Computed values

monoclinic manganic fluoride in C2/c, #15, temperature: 300
functional: r²SCAN+U
four-phonon scattering fraction for heat-carrying modes at 300 K from the Boltzmann transport equation with r2SCAN+U: 11 %
mean free path at which the normalized cumulative κ_ph reaches 0.5 at 300 K in r²SCAN+U BTE calculations: 9.9 nm

MnF4 in I-42d, temperature: 300
functional: r²SCAN+U
four-phonon scattering fraction for heat-carrying modes at 300 K from the Boltzmann transport equation with r2SCAN+U: 44 %
mean free path at which the normalized cumulative κ_ph reaches 0.5 at 300 K in r²SCAN+U BTE calculations: 11.7 nm

WO2 in P63/mmc, temperature: 300
functional: r²SCAN+U+rVV10
four-phonon scattering fraction for heat-carrying modes at 300 K from the Boltzmann transport equation with r2SCAN+U: 2 %
mean free path at which the normalized cumulative κ_ph reaches 0.5 at 300 K in r²SCAN+U BTE calculations: 261.5 nm